Co5Ni3Si4 in Pm, neutral Si vacancy (site 4 of 4), 24-atom cell by DFT (PBEsol) => average DOS within approximately ±0.4 eV of the Fermi level 0.982 states/eV per atom, spin polarisation near the Fermi level -18.06 %, net spin magnetisation per cell 4.153 μ_B, largest single-site spin moment (m_max) 0.797 μ_B
cubic AuNi₄S₈ in F4̄3m, #216 by TM => average DOS within approximately ±0.4 eV of the Fermi level 0.546 states/eV per atom
Ba2Au3 in R-3m, neutral Ba vacancy, 35-atom cell by TM => average DOS within approximately ±0.4 eV of the Fermi level 0.507 states/eV per atom
rhombohedral Cu₅Ag₂Ni in R3m, #160, cadmium substituting for silver (next to 6 Ag and 6 Cu), doped with 25% cadmium by DFT (PBEsol) => average DOS within approximately ±0.4 eV of the Fermi level 0.498 states/eV per atom